We ran r2SCAN on TiSi2O6 [C2, No. 5] (ε_biax = +2% in the (100) plane, all other strains zero) and found that its ε(0) is 5.
We ran PBEsol on the titanium tin oxide TiSn3O8 [I-42m, No. 121] and found that its ε(0) is 122.
When the scandium aluminum nitride ScAl2N3 [P3m1, No. 156] (biaxial ε∥ = +1%, (0001) plane) is calculated with PBEsol, the ε(0) is 11.
When ordered SrZr0.5Ti0.5O3 [I4/m, No. 87] (-1% [001] uniaxial strain) is calculated with r2SCAN, the ε(0) is 81.